When Ga₂SnI₆ [R3] is calculated with DFT (LDA), the calculated min. direct gap is 1.796 eV.

We ran HSEsol on a neutral Au vacancy in Co2AuSe4 [I41/amd] (28-atom cell) and found that its D(E) averaged from about 0.4 eV below to about 0.4 eV above E_F is 0.328 states/eV per atom.

When Li₄LaSb₃O₈ [I4mm] is calculated with DFT-HSE06, the cell volume per atom is 13.8 A^3/atom.

When Br at the Se position (next to 1 Mg, 3 Pb and 2 Sn) in MgPb₂SnSe₄ [P1̄] (1 in every 16 substituted) is calculated with PET-OMat-S (machine-learned potential), the substitutional energy is -0.23 eV.